Relaxed structures from a DFT study of P on Si's site next to S on C's site in SiC (P63mc)

They can include metastable forms and reference structures, such as a clean host or a free molecule. Learned potentials proposed many of the starting structures, and made any amorphous part.

A periodic cell (C199PSSi199, charge +1), relaxed in r2SCAN:
400
Lattice="15.3893 0 0 -7.6947 13.3275 0 0 0 20.1545" pbc="T T T"
Si 9.233 0.001 -0.001
Si 12.311 0.001 -0.001
Si -1.54 2.666 0
Si 7.695 2.666 0
Si 10.772 2.666 0
Si -3.079 5.33 0
Si -0.001 5.331 0
Si 3.077 5.332 0
Si 6.156 5.331 0
Si 9.233 5.33 0
Si 1.538 7.997 -0.001
Si 4.616 7.997 -0.001
Si 3.077 10.663 -0.001
C 3.077 0.001 1.884
C 6.157 0.001 1.886
C 9.233 0 1.889
C 12.311 0 1.889
C 15.387 0.001 1.886
C -1.54 2.665 1.89
C 1.537 2.666 1.886
C 4.618 2.666 1.886
C 7.694 2.665 1.89
C 10.772 2.665 1.89
C -3.079 5.33 1.89
C -0.001 5.33 1.89
C 3.077 5.331 1.89
C 6.155 5.33 1.89
C 9.233 5.33 1.89
C -1.539 7.994 1.886
C 1.538 7.997 1.888
C 4.616 7.997 1.888
C 7.694 7.994 1.886
C 10.772 7.994 1.886
C -3.077 10.661 1.884
C 0.001 10.663 1.886
C 3.077 10.663 1.889
C 6.153 10.663 1.886
C 9.232 10.661 1.884
Si -0.001 1.777 2.516
Si 3.077 1.782 2.508
Si 6.156 1.777 2.516
Si 9.233 1.777 2.519
Si 12.311 1.777 2.519
Si -1.539 4.442 2.519
Si 1.538 4.443 2.517
Si 4.616 4.443 2.517
Si 7.694 4.442 2.519
Si 10.772 4.441 2.519
Si -3.078 7.106 2.516
Si 0.001 7.106 2.516
Si 3.077 7.108 2.516
Si 6.154 7.106 2.516
Si 9.233 7.106 2.516
Si -4.617 9.77 2.505
Si -1.535 9.77 2.506
Si 1.54 9.773 2.516
Si 4.615 9.773 2.516
Si 7.689 9.77 2.506
Si -6.159 12.44 2.505
Si -3.076 12.439 2.505
Si 0.001 12.439 2.515
Si 3.077 12.439 2.518
Si 6.154 12.439 2.515
C 0 1.776 4.415
C 3.077 1.785 4.404
C 6.154 1.776 4.415
C 9.232 1.776 4.416
C 12.312 1.776 4.416
C -1.539 4.441 4.416
C 1.539 4.442 4.414
C 4.616 4.442 4.414
C 7.693 4.441 4.416
C 10.772 4.441 4.416
C -3.078 7.106 4.414
C 0.002 7.105 4.413
C 3.077 7.109 4.411
C 6.153 7.105 4.413
C 9.232 7.106 4.414
C -4.617 9.769 4.404
C -1.53 9.766 4.402
C 1.54 9.772 4.413
C 4.615 9.772 4.413
C 7.684 9.766 4.402
C -6.158 12.437 4.404
C -3.077 12.437 4.404
C 0 12.438 4.414
C 3.077 12.439 4.415
C 6.155 12.438 4.414
Si 3.077 0.013 4.995
Si 6.158 0 5.03
Si 9.234 0 5.037
Si 12.31 0 5.037
Si 15.386 0 5.03
Si -1.539 2.665 5.038
Si 1.537 2.668 5.035
Si 4.617 2.668 5.035
Si 7.694 2.665 5.038
Si 10.772 2.664 5.038
Si 0.001 5.329 5.036
Si 3.077 5.333 5.033
Si 6.154 5.329 5.036
Si 9.233 5.327 5.037
Si 12.311 5.327 5.037
Si -1.535 7.99 5.031
Si 1.54 7.995 5.034
Si 4.615 7.995 5.034
Si 7.69 7.99 5.031
Si 10.772 7.99 5.031
Si -3.064 10.651 4.995
Si 0.005 10.66 5.03
Si 3.077 10.662 5.034
Si 6.15 10.66 5.03
Si 9.218 10.651 4.995
C 3.077 0.005 6.895
C 9.232 -0.001 6.928
C 12.312 -0.001 6.928
C -1.536 2.664 6.93
C 1.542 2.662 6.929
C 4.613 2.662 6.929
C 7.691 2.664 6.93
C 10.772 2.664 6.928
C -3.077 5.327 6.928
C 0.003 5.328 6.926
C 3.077 5.336 6.918
C 6.152 5.328 6.926
C 9.232 5.327 6.928
C -1.535 7.991 6.924
C 1.54 7.996 6.925
C 4.615 7.996 6.925
C 7.69 7.991 6.924
C 10.772 7.992 6.929
C -3.06 10.646 6.895
C 9.215 10.646 6.895
C 0.002 10.658 6.924
C 3.077 10.661 6.925
C 6.153 10.658 6.924
C -7.693 13.324 6.929
C -1.542 13.324 6.929
Si -4.617 11.536 7.319
Si 1.54 0.887 7.545
Si 4.614 0.887 7.545
Si -3.072 8.867 7.546
Si 9.226 8.867 7.546
Si -1.528 11.547 7.545
Si 7.683 11.547 7.545
Si 7.694 0.89 7.558
Si 10.772 0.888 7.558
Si 13.85 0.89 7.558
Si 9.232 3.55 7.559
Si 12.312 3.55 7.559
Si 0.002 3.554 7.566
Si 3.077 3.567 7.556
Si 6.153 3.554 7.566
Si -1.535 6.211 7.556
Si 1.54 6.22 7.557
Si 4.615 6.22 7.557
Si 7.69 6.211 7.556
Si 10.772 6.209 7.557
Si 0.004 8.88 7.555
Si 3.077 8.884 7.557
Si 6.15 8.88 7.555
Si 1.542 11.55 7.555
Si 4.613 11.55 7.555
C 3.077 3.597 9.44
C 1.523 0.906 9.45
C 4.632 0.907 9.45
C 7.681 0.885 9.454
C 10.772 0.887 9.454
C 13.863 0.885 9.454
C 9.231 3.547 9.455
C 12.313 3.547 9.455
C 0.002 3.563 9.46
C 6.153 3.563 9.46
C -1.535 6.205 9.452
C 1.537 6.227 9.454
C 4.618 6.227 9.454
C 7.69 6.205 9.452
C 10.772 6.209 9.453
C -3.059 8.841 9.45
C 9.214 8.841 9.45
C 0.004 8.88 9.454
C 3.077 8.887 9.454
C 6.15 8.88 9.454
C -1.512 11.537 9.452
C 7.667 11.537 9.452
S -4.617 11.596 9.475
C 1.546 11.552 9.452
C 4.609 11.552 9.452
Si 9.232 0.002 10.079
Si 12.312 0.002 10.079
Si -1.53 2.669 10.081
Si 1.562 2.704 10.111
Si 4.593 2.704 10.111
Si 7.685 2.669 10.081
Si 10.772 2.663 10.079
Si 0.004 5.329 10.081
Si 6.151 5.329 10.081
Si 9.23 5.321 10.079
Si 12.314 5.321 10.079
Si 3.077 5.351 10.079
Si -1.513 7.96 10.082
Si 1.544 7.995 10.081
Si 4.611 7.995 10.081
Si 7.668 7.96 10.082
Si 10.772 7.973 10.085
Si 0.035 10.651 10.082
Si 3.077 10.661 10.079
Si 6.12 10.651 10.082
Si -1.538 13.319 10.089
Si 7.693 13.319 10.089
Si -2.885 10.529 10.153
Si 9.039 10.529 10.153
P 3.077 0.75 10.355
C 0.002 0.002 11.967
C 3.077 0.003 11.999
C 6.152 0.002 11.967
C 9.232 0.001 11.966
C 12.312 0.001 11.966
C 1.511 2.698 11.997
C 4.644 2.698 11.996
C 7.698 2.666 11.968
C 10.772 2.664 11.967
C 13.846 2.666 11.968
C -3.078 5.328 11.967
C -0.003 5.34 11.97
C 3.077 5.338 11.972
C 6.158 5.34 11.97
C 9.233 5.328 11.967
C -1.534 7.991 11.97
C 1.54 8 11.97
C 4.615 8 11.97
C 7.689 7.991 11.97
C 10.772 7.989 11.967
C -3.061 10.643 11.987
C 9.215 10.643 11.987
C 0.005 10.661 11.97
C 3.077 10.664 11.968
C 6.15 10.661 11.97
Si -0.006 1.792 12.609
Si 3.077 1.83 12.588
Si 6.16 1.792 12.609
Si 9.234 1.779 12.599
Si 12.31 1.779 12.599
Si -1.537 4.443 12.601
Si 7.692 4.443 12.601
Si 10.772 4.44 12.6
Si 1.531 4.461 12.614
Si 4.624 4.461 12.614
Si -3.074 7.1 12.602
Si 0.005 7.107 12.605
Si 3.077 7.111 12.604
Si 6.15 7.107 12.605
Si 9.229 7.1 12.602
Si -4.617 9.755 12.606
Si -1.514 9.756 12.624
Si 1.545 9.773 12.605
Si 4.61 9.773 12.605
Si 7.668 9.756 12.624
Si -6.169 12.435 12.598
Si -3.066 12.435 12.598
Si 0.004 12.439 12.602
Si 3.077 12.441 12.599
Si 6.151 12.439 12.602
C -0.001 1.779 14.499
C 3.077 1.795 14.497
C 6.156 1.779 14.499
C 9.233 1.778 14.493
C 12.311 1.778 14.493
C -1.538 4.444 14.495
C 7.693 4.444 14.495
C 10.772 4.443 14.494
C 1.539 4.454 14.505
C 4.616 4.454 14.505
C -3.078 7.108 14.494
C 0 7.111 14.498
C 3.077 7.113 14.498
C 6.155 7.111 14.498
C 9.232 7.108 14.494
C -4.617 9.773 14.491
C -1.536 9.773 14.505
C 1.539 9.776 14.497
C 4.615 9.776 14.497
C 7.69 9.773 14.505
C -6.153 12.442 14.485
C -3.082 12.442 14.485
C -0.001 12.44 14.494
C 3.077 12.441 14.493
C 6.156 12.44 14.494
Si -0.001 0.004 15.118
Si 3.077 0.016 15.112
Si 6.156 0.004 15.118
Si 9.234 0.003 15.118
Si 12.31 0.003 15.118
Si -1.54 2.667 15.12
Si 1.54 2.673 15.122
Si 4.615 2.673 15.122
Si 7.695 2.667 15.12
Si 10.772 2.666 15.118
Si -3.078 5.33 15.119
Si -0.001 5.334 15.123
Si 3.077 5.338 15.127
Si 6.156 5.334 15.123
Si 9.233 5.33 15.119
Si -1.538 7.994 15.124
Si 1.539 7.999 15.122
Si 4.615 7.999 15.122
Si 7.693 7.994 15.124
Si 10.772 7.994 15.119
Si -6.156 10.665 15.118
Si -3.079 10.665 15.118
Si 0.004 10.665 15.124
Si 3.077 10.665 15.12
Si 6.151 10.665 15.124
C 0.001 0.001 17.004
C 3.077 0.003 17.001
C 6.154 0.001 17.005
C 9.233 0.001 17.005
C 12.311 0.001 17.005
C -1.54 2.667 17.007
C 1.537 2.67 17.01
C 4.618 2.67 17.01
C 7.695 2.667 17.007
C 10.772 2.667 17.006
C -3.079 5.332 17.006
C -0.002 5.334 17.01
C 3.077 5.335 17.012
C 6.157 5.334 17.01
C 9.233 5.332 17.006
C -4.617 7.997 17.005
C -1.54 7.997 17.009
C 1.538 7.998 17.009
C 4.616 7.998 17.009
C 7.695 7.997 17.009
C -6.156 10.664 17.003
C -3.079 10.664 17.003
C 0 10.664 17.008
C 3.077 10.664 17.007
C 6.154 10.664 17.008
Si 1.538 0.892 17.634
Si 4.616 0.892 17.634
Si 7.694 0.89 17.635
Si 10.772 0.89 17.636
Si 13.85 0.89 17.635
Si -0.002 3.556 17.639
Si 3.077 3.557 17.638
Si 6.156 3.556 17.639
Si 9.234 3.555 17.637
Si 12.31 3.555 17.637
Si -1.54 6.219 17.639
Si 1.538 6.221 17.64
Si 4.617 6.221 17.64
Si 7.695 6.219 17.639
Si 10.772 6.219 17.636
Si -3.079 8.886 17.635
Si 0 8.886 17.638
Si 3.077 8.887 17.638
Si 6.155 8.886 17.638
Si 9.233 8.886 17.635
Si -4.617 11.555 17.633
Si -1.539 11.553 17.635
Si 1.539 11.553 17.637
Si 4.615 11.553 17.637
Si 7.694 11.553 17.635
C 1.538 0.889 19.529
C 4.617 0.889 19.529
C 7.695 0.889 19.53
C 10.772 0.889 19.532
C 13.849 0.889 19.53
C -0.002 3.555 19.533
C 3.077 3.555 19.533
C 6.157 3.555 19.533
C 9.234 3.554 19.532
C 12.31 3.554 19.532
C -1.54 6.219 19.533
C 1.538 6.22 19.534
C 4.617 6.22 19.534
C 7.695 6.219 19.533
C 10.772 6.219 19.531
C -3.079 8.885 19.529
C -0.001 8.886 19.532
C 3.077 8.886 19.533
C 6.155 8.886 19.532
C 9.233 8.885 19.529
C -4.617 11.552 19.528
C -1.539 11.551 19.53
C 1.539 11.552 19.531
C 4.616 11.552 19.531
C 7.694 11.551 19.53
Si 3.077 0.002 20.148
Si -6.157 10.662 20.148
Si -3.078 10.662 20.148
Si -0.001 0.001 20.15
Si 6.156 0.001 20.15
Si 1.537 2.667 20.151
Si 4.617 2.667 20.151
Si -4.617 7.995 20.15
Si -1.539 7.996 20.151
Si 7.694 7.996 20.151
Si 0.001 10.663 20.151
Si 6.154 10.663 20.151
